{"compound": "Bi3PS3", "space_group": "P21/m", "system": "neutral P vacancy, 28-atom cell, from the pure elements", "method": "PET-OMat-S (machine-learned potential)", "E_f [eV]": 0.98}
{"compound": "CoRh₂IrO₈", "space_group": "Cmmm, orthorhombic", "system": "neutral Rh monovacancy, supercell size: 24 atoms, reference: pure elements", "method": "PBEsol", "E_f [eV]": 4.41}